Computed values

Compound & Symmetry & System & Functional & Remark & Result \\
\hline
monoclinic hafnia & - & Ir_Hf, spin state with total moment 0 μB for defect charge +1 and 1 μB for defect charge 0 & DD-r²SCAN & the spin is unsure; a lower electronic state was found; such values missed their lab check & structural relaxation energy of the q = +1 state from the atomic positions of the q = 0 state 1.46 eV; S (q = +1, from the q = 0 geometry) 35; effective vibrational energy ħΩ of the charge +1 state along the +1/0 configuration coordinate 37 meV; structural relaxation energy of the q = 0 state from the atomic positions of the q = +1 state 1.51 eV; S (q = 0, from the q = +1 geometry) 58; effective vibrational energy ħΩ of the charge 0 state along the +1/0 configuration coordinate 23 meV \\
beta-silicon nitride & - & As_N, N site surrounded by 3 Si atoms averaging 1.74 Å away, m_tot(q = -3) = 1 μB, m_tot(q = -4) = 0 μB & HSE06 hybrid DFT & it has rearranged away from the named sites; one charge is never the lowest (negative U); an unsure charge correction; such values missed their lab check & structural relaxation energy of the q = -3 state from the atomic positions of the q = -4 state 0.94 eV; S (q = -3, from the q = -4 geometry) 35; effective vibrational energy ħΩ of the charge -3 state along the -3/-4 configuration coordinate 22 meV; structural relaxation energy of the q = -4 state from the atomic positions of the q = -3 state 0.97 eV; S (q = -4, from the q = -3 geometry) 31; effective vibrational energy ħΩ of the charge -4 state along the -3/-4 configuration coordinate 26 meV \\
gallium nitride (GaN) & - & Hg_Ga, spin state with total moment 2 μB for defect charge +1 and 1 μB for defect charge 0 & DD-r²SCAN & such values missed their lab check & structural relaxation energy of the q = +1 state from the atomic positions of the q = 0 state 0.38 eV; S (q = +1, from the q = 0 geometry) 15; effective vibrational energy ħΩ of the charge +1 state along the +1/0 configuration coordinate 17 meV; structural relaxation energy of the q = 0 state from the atomic positions of the q = +1 state 0.49 eV; S (q = 0, from the q = +1 geometry) 18; effective vibrational energy ħΩ of the charge 0 state along the +1/0 configuration coordinate 21 meV \\
α-quartz silica & No. 154 & Va_O, μ_tot(q = +1) = 1 μB, μ_tot(q = 0) = 0 μB, q = 0 in a metastable atomic configuration & r2SCAN meta-GGA & one charge is never the lowest (negative U); such values missed their lab check & structural relaxation energy of the q = +1 state from the atomic positions of the q = 0 state 1.51 eV; S (q = +1, from the q = 0 geometry) 31; effective vibrational energy ħΩ of the charge +1 state along the +1/0 configuration coordinate 41 meV; structural relaxation energy of the q = 0 state from the atomic positions of the q = +1 state 1.44 eV; S (q = 0, from the q = +1 geometry) 29; effective vibrational energy ħΩ of the charge 0 state along the +1/0 configuration coordinate 42 meV \\
IGZO (InGaZnO4) & No. 10 & Sb_Ga, ordered-cation model, N↑ − N↓ equivalent to 1 μB at q = +1 and 0 μB at q = 0 & r2SCAN meta-GGA & one charge is never the lowest (negative U); such values missed their lab check & structural relaxation energy of the q = +1 state from the atomic positions of the q = 0 state 0.99 eV; S (q = +1, from the q = 0 geometry) 39; effective vibrational energy ħΩ of the charge +1 state along the +1/0 configuration coordinate 20 meV; effective vibrational energy ħΩ of the charge 0 state along the +1/0 configuration coordinate 23 meV; emission FWHM at 0 K for hole capture in charge state 0 0.44 eV \\
bixbyite indium(III) oxide & - & P_O, spin state with total moment 1 μB for defect charge +2 and 0 μB for defect charge +1 & HSE06 hybrid DFT & it has rearranged away from the named sites; one charge is never the lowest (negative U); such values missed their lab check & structural relaxation energy of the q = +2 state from the atomic positions of the q = +1 state 0.80 eV; S (q = +2, from the q = +1 geometry) 24; effective vibrational energy ħΩ of the charge +2 state along the +2/+1 configuration coordinate 27 meV; structural relaxation energy of the q = +1 state from the atomic positions of the q = +2 state 0.86 eV; S (q = +1, from the q = +2 geometry) 25; effective vibrational energy ħΩ of the charge +1 state along the +2/+1 configuration coordinate 29 meV \\
silicon (Si) & - & nearest-neighbor Ga_Si–Va_Si pair, spin state with total moment 1 μB for defect charge 0 and 2 μB for defect charge -1 & r2SCAN meta-GGA & the spin is unsure; such values missed their lab check & structural relaxation energy of the q = 0 state from the atomic positions of the q = -1 state 0.08 eV; S (q = 0, from the q = -1 geometry) 7.0; effective vibrational energy ħΩ of the charge 0 state along the 0/-1 configuration coordinate 12 meV; structural relaxation energy of the q = -1 state from the atomic positions of the q = 0 state 0.14 eV; S (q = -1, from the q = 0 geometry) 9.8; effective vibrational energy ħΩ of the charge -1 state along the 0/-1 configuration coordinate 14 meV \\